DFT results

compound & case & method & remark & defect-induced initial-state Hf 4f core-level shift for one atom 3.3 Å from the defect center [eV] & defect-induced initial-state Ti 2p core-level shift for one atom 3.3 Å from the defect center [eV] & defect-induced initial-state O 1s core-level shift for one atom 3.3 Å from the defect center [eV] & defect-induced initial-state Hf 4f core-level shift for one atom 3.4 Å from the defect center [eV] & defect-induced initial-state O 1s core-level shift for one atom 3.4 Å from the defect center [eV] & defect-induced initial-state Hf 4f core-level shift for one atom 3.5 Å from the defect center [eV] \\
\hline
O-enriched TiN(001)/monoclinic HfO$_{2}$(010)/TiN(001) heterostructure (O excess of 3.7 nm⁻²) & Nb on Hf's site (2.9 Å into the monoclinic HfO2(010) from the electrode's outer plane; nearest its centre are Nb at 0.0 Å, O at 1.8 Å and O at 1.9 Å) in a stack & PBEsol on r2SCAN geometries & atoms' shifts narrowly missed their lab check; one small model of the interface & 0.13 & -0.03 & -0.06 & 0.07 & 0.04 & -0.02 \\